First-principles data

F-terminated α-Al<sub>2</sub>O<sub>3</sub>(0001) (10.2 F/nm²), reaction Al(acac)* + 2 F* → Al vacancy + AlF2(acac)(g) at a top Al atom (originally bonded to 3 F and 3 O), 1.37 nm² cell of a rebuilt version of the surface; RPBE//r²SCAN+rVV10 (remark: not checked against measurements; the starting site has a lower form; the surface has many rebuilt forms, and lower ones may exist); etch product desorption energy: 2.55 eV
rutile-structured SnO<sub>2</sub>(110) after surface fluorination to 9.3 F/nm², reaction SnCl2* + 2 F* → Sn vacancy + SnF2Cl2(g) at a top Sn atom (originally bonded to 5 O and 1 F), A = 1.29 nm² per surface cell; HSE06-D3(BJ)//r²SCAN+rVV10 (remark: not checked against measurements; a state may be metastable; sensitive to the slab's thickness); etch product desorption energy: 2.81 eV
InF3(01-12), reaction In(Me2amd)2* + F* → In vacancy + InF(Me2amd)2(g) (Me2amd = N,N'-dimethylacetamidinate) at a top In atom (originally bonded to 6 F), 1.17 nm² cell; rev-vdW-DF2//r²SCAN+rVV10 (remark: not checked against measurements; a state may be metastable); etch product desorption energy: 3.44 eV
chlorinated monoclinic HfO2(-111), with 9.2 Cl per nm², reaction Hf(en)* + 4 Cl* → Hf vacancy + HfCl4(en)(g) (en = ethylenediamine) at a top Hf atom (originally bonded to 4 O and 3 Cl), 1.31 nm² cell; ωB97M-V//r²SCAN+rVV10 (remark: not checked against measurements; includes the strain of a crowded layer; may include a rearrangement of the surface); etch product desorption energy: 1.94 eV
α-AlF<sub>3</sub> (01-12) surface with one additional AlF<sub>3</sub> unit on it, reaction AlH* + 2 F* → AlHF2(g) at the added Al atom (originally bonded to 5 F), A = 1.92 nm² per surface cell; ωB97M-V//r²SCAN+rVV10 (remark: not checked against measurements); etch product desorption energy: 3.20 eV
F-terminated wurtzite ZnO(10-10) with 11.9 F/nm², reaction Zn(dmae)2* → Zn vacancy + Zn(dmae)2(g) (dmae = 2-dimethylaminoethoxide) at a top Zn atom (originally bonded to 4 F and 1 O), A = 1.34 nm² per surface cell; HSE06-D3(BJ)//r²SCAN+rVV10 (remark: not checked against measurements; the surface is metastable, as it has a lower form); etch product desorption energy: 3.49 eV
(100) surface of HfF<sub>4</sub>, reaction HfBr* + 3 F* → Hf vacancy + HfF3Br(g) at a top Hf atom (originally bonded to 6 F), A = 1.52 nm² per surface cell; rev-vdW-DF2//r²SCAN+rVV10 (remark: not checked against measurements); etch product desorption energy: 2.64 eV
(10-14) surface of NiCl<sub>2</sub>, reaction Ni(CH3CN)2* + 2 Cl* → Ni vacancy + NiCl2(CH3CN)2(g) at a top Ni atom (originally bonded to 5 Cl), A = 1.44 nm² per surface cell; HSE06-D3(BJ)//r²SCAN+rVV10 (remark: not checked against measurements; another spin state is close in energy); etch product desorption energy: 2.40 eV